compound, symmetry, system, method, remark, result
hafnium(IV) oxide, "Pca2₁, orthorhombic", Ti substituting for Hf paired with Al substituting for Hf, PBE0, the host may rearrange around Al_Hf–Ti_Hf(+1), association energy for (Al_Hf-Ti_Hf)⁺¹ from Al_Hf⁰ + Ti_Hf⁺¹ (positive if bound) 0.35 eV
α-quartz SiO2, P3221, C on O's site next to a vacancy of O, DFT-r2SCAN, the host may rearrange around C_O–v_O(+4); C_O–v_O(+4) may not be converged, association energy for (C_O-V_O)⁺⁴ from C_O⁺² + V_O⁺² (positive if bound) -2.17 eV
monoclinic zirconium(IV) oxide, -, N substituting for O paired with Hf substituting for Zr, DFT-HSE06, Hf_Zr–N_O(+5) may not be converged, association energy for (Hf_Zr-N_O)⁺⁵ from Hf_Zr⁰ + N_O⁺⁵ (positive if bound) 0.02 eV